DFT results

Calculations on CH2NH on Ni/Si-terminated NiSi(111) with rev-vdW-DF2 (remark: this method missed its lab check on binding energies) yield a Gibbs adsorption energy within the harmonic approximation at 200 °C and 10 Pa of -1.05 eV, a Gibbs adsorption energy within the harmonic approximation at 300 °C and 10 Pa of -0.77 eV and a Gibbs adsorption energy within the harmonic approximation at 400 °C and 10 Pa of -0.49 eV.
With optB88-vdW//rev-vdW-DF2, we obtain for SiI3OC(CH3)(CHC(CH3)(O)) adsorbed on Ru/Si-terminated CsCl-type RuSi(110) (remark: the same calculation in rev-vdW-DF2 missed its lab check on binding energies; a lower, chelated state may have been missed) a Gibbs adsorption energy within the harmonic approximation at 200 °C and 10 Pa of -0.14 eV, a Gibbs adsorption energy within the harmonic approximation at 300 °C and 10 Pa of 0.19 eV and a Gibbs adsorption energy within the harmonic approximation at 400 °C and 10 Pa of 0.53 eV.
Calculations on SiH4 on Si-terminated CoSi2(111) with rev-vdW-DF2 (remark: this method missed its lab check on binding energies; an adsorbed state has a lower form, perhaps behind a barrier) yield a Gibbs adsorption energy within the harmonic approximation at 200 °C and 10 Pa of 0.72 eV, a Gibbs adsorption energy within the harmonic approximation at 300 °C and 10 Pa of 0.90 eV and a Gibbs adsorption energy within the harmonic approximation at 400 °C and 10 Pa of 1.07 eV.
With optB88-vdW//rev-vdW-DF2, we obtain for Ti(N(CH3)2)4 adsorbed on Si-terminated C54-TiSi2(111) (remark: the same calculation in rev-vdW-DF2 missed its lab check on binding energies) a Gibbs adsorption energy within the harmonic approximation at 200 °C and 10 Pa of -0.08 eV, a Gibbs adsorption energy within the harmonic approximation at 300 °C and 10 Pa of 0.29 eV and a Gibbs adsorption energy within the harmonic approximation at 400 °C and 10 Pa of 0.66 eV.
With rev-vdW-DF2, we obtain for MoCl5 on Si-terminated hexagonal MoSi2(10-11) (remark: this method missed its lab check on binding energies; the surface itself rearranges) a Gibbs adsorption energy within the harmonic approximation at 200 °C and 10 Pa of -1.54 eV, a Gibbs adsorption energy within the harmonic approximation at 300 °C and 10 Pa of -1.24 eV and a Gibbs adsorption energy within the harmonic approximation at 400 °C and 10 Pa of -0.94 eV.
With optB88-vdW//rev-vdW-DF2, we obtain for CH3NCH2 on Mo(111) (remark: the same calculation in rev-vdW-DF2 missed its lab check on binding energies) a Gibbs adsorption energy within the harmonic approximation at 200 °C and 10 Pa of -0.99 eV, a Gibbs adsorption energy within the harmonic approximation at 300 °C and 10 Pa of -0.72 eV and a Gibbs adsorption energy within the harmonic approximation at 400 °C and 10 Pa of -0.46 eV.
With r2SCAN+rVV10//rev-vdW-DF2, we obtain for CH3CH2CH2CH3 on Si-terminated NbSi2(10-12) (remark: the same calculation in rev-vdW-DF2 missed its lab check on binding energies) a Gibbs adsorption energy within the harmonic approximation at 200 °C and 10 Pa of 0.71 eV, a Gibbs adsorption energy within the harmonic approximation at 300 °C and 10 Pa of 0.93 eV and a Gibbs adsorption energy within the harmonic approximation at 400 °C and 10 Pa of 1.14 eV.
With optB88-vdW//rev-vdW-DF2, we obtain for Ru(acac)3/Ru(0001) (acac: acetylacetonate) (remark: the same calculation in rev-vdW-DF2 missed its lab check on binding energies; an adsorbed state has a lower form, perhaps behind a barrier) a Gibbs adsorption energy within the harmonic approximation at 200 °C and 10 Pa of -1.32 eV, a Gibbs adsorption energy within the harmonic approximation at 300 °C and 10 Pa of -0.93 eV and a Gibbs adsorption energy within the harmonic approximation at 400 °C and 10 Pa of -0.54 eV.
Calculations on WOF on W(110) with r2SCAN+rVV10//rev-vdW-DF2 (remark: the same calculation in rev-vdW-DF2 missed its lab check on binding energies) yield a Gibbs adsorption energy within the harmonic approximation at 200 °C and 10 Pa of -5.04 eV, a Gibbs adsorption energy within the harmonic approximation at 300 °C and 10 Pa of -4.74 eV and a Gibbs adsorption energy within the harmonic approximation at 400 °C and 10 Pa of -4.46 eV.
With optB88-vdW//rev-vdW-DF2, we obtain for the Si-terminated HfSi(210) slab with SiH3Cl adsorbed (bulk axes b < c < a) (remark: the same calculation in rev-vdW-DF2 missed its lab check on binding energies) a Gibbs adsorption energy within the harmonic approximation at 200 °C and 10 Pa of -0.24 eV, a Gibbs adsorption energy within the harmonic approximation at 300 °C and 10 Pa of 0.01 eV and a Gibbs adsorption energy within the harmonic approximation at 400 °C and 10 Pa of 0.27 eV.
With optB88-vdW//rev-vdW-DF2, we obtain for C2H2 on Al/Ir-terminated IrAl(110) (remark: the same calculation in rev-vdW-DF2 missed its lab check on binding energies) a Gibbs adsorption energy within the harmonic approximation at 200 °C and 10 Pa of -1.31 eV, a Gibbs adsorption energy within the harmonic approximation at 300 °C and 10 Pa of -1.05 eV and a Gibbs adsorption energy within the harmonic approximation at 400 °C and 10 Pa of -0.79 eV.
With RPBE//rev-vdW-DF2, we obtain for CO adsorbed on Pt(111) (remark: the same calculation in rev-vdW-DF2 missed its lab check on binding energies) a Gibbs adsorption energy within the harmonic approximation at 200 °C and 10 Pa of -0.23 eV, a Gibbs adsorption energy within the harmonic approximation at 300 °C and 10 Pa of 0.01 eV and a Gibbs adsorption energy within the harmonic approximation at 400 °C and 10 Pa of 0.25 eV.
Calculations on SiH4 on Si/Ti-terminated Ti5Si3(0001) with rev-vdW-DF2 (remark: this method missed its lab check on binding energies; the program warned about an electronic state) yield a Gibbs adsorption energy within the harmonic approximation at 200 °C and 10 Pa of -1.22 eV, a Gibbs adsorption energy within the harmonic approximation at 300 °C and 10 Pa of -0.98 eV and a Gibbs adsorption energy within the harmonic approximation at 400 °C and 10 Pa of -0.73 eV.
Calculations on NHNH on Ni(111) with optB88-vdW//rev-vdW-DF2 (remark: the same calculation in rev-vdW-DF2 missed its lab check on binding energies) yield a Gibbs adsorption energy within the harmonic approximation at 200 °C and 10 Pa of -0.55 eV, a Gibbs adsorption energy within the harmonic approximation at 300 °C and 10 Pa of -0.29 eV and a Gibbs adsorption energy within the harmonic approximation at 400 °C and 10 Pa of -0.03 eV.
Calculations on Zn(C2H5)F on Ir(111) with r2SCAN+rVV10//rev-vdW-DF2 (remark: the same calculation in rev-vdW-DF2 missed its lab check on binding energies; some starts fell apart, so it may be short-lived) yield a Gibbs adsorption energy within the harmonic approximation at 200 °C and 10 Pa of -0.58 eV, a Gibbs adsorption energy within the harmonic approximation at 300 °C and 10 Pa of -0.34 eV and a Gibbs adsorption energy within the harmonic approximation at 400 °C and 10 Pa of -0.11 eV.
Calculations on SiH3Br on tetragonal WSi2(112) with Si termination with rev-vdW-DF2 (remark: this method missed its lab check on binding energies) yield a Gibbs adsorption energy within the harmonic approximation at 200 °C and 10 Pa of 0.72 eV, a Gibbs adsorption energy within the harmonic approximation at 300 °C and 10 Pa of 0.94 eV and a Gibbs adsorption energy within the harmonic approximation at 400 °C and 10 Pa of 1.16 eV.
With rev-vdW-DF2, we obtain for Rh(CH2CHCH2)(CO)2 on Rh(211) (remark: this method missed its lab check on binding energies) a Gibbs adsorption energy within the harmonic approximation at 200 °C and 10 Pa of -2.91 eV, a Gibbs adsorption energy within the harmonic approximation at 300 °C and 10 Pa of -2.61 eV and a Gibbs adsorption energy within the harmonic approximation at 400 °C and 10 Pa of -2.33 eV.
With optB88-vdW//rev-vdW-DF2, we obtain for the SiH3CH3 adsorbate on a Sc/Si-terminated ScSi(010) slab (bulk axes c < a < b) (remark: the same calculation in rev-vdW-DF2 missed its lab check on binding energies) a Gibbs adsorption energy within the harmonic approximation at 200 °C and 10 Pa of 0.00 eV, a Gibbs adsorption energy within the harmonic approximation at 300 °C and 10 Pa of 0.23 eV and a Gibbs adsorption energy within the harmonic approximation at 400 °C and 10 Pa of 0.46 eV.
With r2SCAN+rVV10//rev-vdW-DF2, we obtain for SiH3I on Cu(111) (remark: the same calculation in rev-vdW-DF2 missed its lab check on binding energies) a Gibbs adsorption energy within the harmonic approximation at 200 °C and 10 Pa of 0.07 eV, a Gibbs adsorption energy within the harmonic approximation at 300 °C and 10 Pa of 0.33 eV and a Gibbs adsorption energy within the harmonic approximation at 400 °C and 10 Pa of 0.57 eV.
Calculations on SiO on Si-terminated MnP-type RhSi(011), axes b < a < c with rev-vdW-DF2 (remark: this method missed its lab check on binding energies) yield a Gibbs adsorption energy within the harmonic approximation at 200 °C and 10 Pa of -1.74 eV, a Gibbs adsorption energy within the harmonic approximation at 300 °C and 10 Pa of -1.49 eV and a Gibbs adsorption energy within the harmonic approximation at 400 °C and 10 Pa of -1.24 eV.
Calculations on iPr-dad adsorbed on Al/Co-terminated CoAl(110) (iPr-dad: 1,4-diisopropyl-1,4-diazabutadiene) with rev-vdW-DF2 (remark: this method missed its lab check on binding energies) yield a Gibbs adsorption energy within the harmonic approximation at 200 °C and 10 Pa of -1.68 eV, a Gibbs adsorption energy within the harmonic approximation at 300 °C and 10 Pa of -1.35 eV and a Gibbs adsorption energy within the harmonic approximation at 400 °C and 10 Pa of -1.03 eV.
With optB88-vdW//rev-vdW-DF2, we obtain for NH3 on Co(0001) (remark: the same calculation in rev-vdW-DF2 missed its lab check on binding energies) a Gibbs adsorption energy within the harmonic approximation at 200 °C and 10 Pa of 0.23 eV, a Gibbs adsorption energy within the harmonic approximation at 300 °C and 10 Pa of 0.45 eV and a Gibbs adsorption energy within the harmonic approximation at 400 °C and 10 Pa of 0.67 eV.
With optB88-vdW//rev-vdW-DF2, we obtain for SiCl3CH3 adsorbed on Si-terminated ZrSi2(021) (axes c < a < b) (remark: the same calculation in rev-vdW-DF2 missed its lab check on binding energies) a Gibbs adsorption energy within the harmonic approximation at 200 °C and 10 Pa of 0.69 eV, a Gibbs adsorption energy within the harmonic approximation at 300 °C and 10 Pa of 0.93 eV and a Gibbs adsorption energy within the harmonic approximation at 400 °C and 10 Pa of 1.16 eV.
Calculations on Al(N(CH3)2)2Cl on Al/Ni-terminated NiAl(110) with RPBE//rev-vdW-DF2 (remark: the same calculation in rev-vdW-DF2 missed its lab check on binding energies) yield a Gibbs adsorption energy within the harmonic approximation at 200 °C and 10 Pa of 0.54 eV, a Gibbs adsorption energy within the harmonic approximation at 300 °C and 10 Pa of 0.86 eV and a Gibbs adsorption energy within the harmonic approximation at 400 °C and 10 Pa of 1.18 eV.
With optB88-vdW//rev-vdW-DF2, we obtain for AlCp adsorbed on Al-terminated θ-CuAl2(001) (remark: the same calculation in rev-vdW-DF2 missed its lab check on binding energies) a Gibbs adsorption energy within the harmonic approximation at 200 °C and 10 Pa of -0.09 eV, a Gibbs adsorption energy within the harmonic approximation at 300 °C and 10 Pa of 0.15 eV and a Gibbs adsorption energy within the harmonic approximation at 400 °C and 10 Pa of 0.38 eV.
With optB88-vdW//rev-vdW-DF2, we obtain for Al(C2H5)2Cl adsorbed on Al-terminated RuAl(100) (remark: the same calculation in rev-vdW-DF2 missed its lab check on binding energies) a Gibbs adsorption energy within the harmonic approximation at 200 °C and 10 Pa of -0.52 eV, a Gibbs adsorption energy within the harmonic approximation at 300 °C and 10 Pa of -0.22 eV and a Gibbs adsorption energy within the harmonic approximation at 400 °C and 10 Pa of 0.08 eV.
Calculations on adsorbed cyclic CH(CH3)CH2CH2CH2CH2 on the Al3Sc(111) surface exposing both Al and Sc with r2SCAN+rVV10//rev-vdW-DF2 (remark: the same calculation in rev-vdW-DF2 missed its lab check on binding energies) yield a Gibbs adsorption energy within the harmonic approximation at 200 °C and 10 Pa of 0.67 eV, a Gibbs adsorption energy within the harmonic approximation at 300 °C and 10 Pa of 0.91 eV and a Gibbs adsorption energy within the harmonic approximation at 400 °C and 10 Pa of 1.15 eV.
With rev-vdW-DF2, we obtain for CH3OH on Al-terminated Al3Ti(110) (remark: this method missed its lab check on binding energies) a Gibbs adsorption energy within the harmonic approximation at 200 °C and 10 Pa of 0.48 eV, a Gibbs adsorption energy within the harmonic approximation at 300 °C and 10 Pa of 0.71 eV and a Gibbs adsorption energy within the harmonic approximation at 400 °C and 10 Pa of 0.94 eV.
Calculations on SiCl4 on Co/Si-terminated CoSi(100) with optB88-vdW//rev-vdW-DF2 (remark: the same calculation in rev-vdW-DF2 missed its lab check on binding energies) yield a Gibbs adsorption energy within the harmonic approximation at 200 °C and 10 Pa of 0.49 eV, a Gibbs adsorption energy within the harmonic approximation at 300 °C and 10 Pa of 0.73 eV and a Gibbs adsorption energy within the harmonic approximation at 400 °C and 10 Pa of 0.96 eV.